{"compound": "Cu3Nb4ZrSc", "space_group": "Fmmm", "method": "r²SCAN", "density [g/cm3]": 7.56, "energy above the convex hull of competing phases [meV per atom]": 157, "energy of cohesion [eV per atom]": 5.18, "DOS at the Fermi level [per eV per atom]": 1.01}